## Ca2MnWO6 (R3)
r²SCAN+U shifted to the HSE06 gap results
direct absorption onset at α = 1 μm⁻¹: 3.34 eV
calculated offset of the absorption onset above the band gap: 0.05 eV
direct absorption onset at α = 10 μm⁻¹: 3.44 eV
direct-transition absorption coefficient α(589 nm): 0.00 per μm
limiting efficiency of a 0.5-micrometre-thick solar cell based on the direct absorption spectrum: 2.0 %